TeSe3 (space group P4/mmm), +1.6% uniaxial strain along [001], other dimensions held | PET-OMAD-S (machine-learned potential) (remark: without LO-TO splitting) | highest-frequency Γ mode without LO–TO splitting: 142 cm⁻¹
ordered AlAs$_{0.75}$Sb$_{0.25}$ (space group Pmm2), -1.6% biaxial strain in the (100) plane | PET-MAD-S 1.6 (machine-learned potential) | mean atomic volume: 24 Å3/atom
CN$_{4}$Zr$_{5}$ (space group R-3m) | DFT (PBEsol) | ΔH$_{f}$: -2.0 eV atom⁻¹
NbMo (space group Cmmm), -3% biaxial strain in the (001) plane | DFT (PBE) | density of states within about 0.2 eV of the Fermi energy: 0.617 states/eV per atom | mean carrier speed at the Fermi energy: 7.550 10⁵ m/s | strain energy: 30.39 meV per atom | half-trace of the in-plane stress tensor (compression negative): -9.963 GPa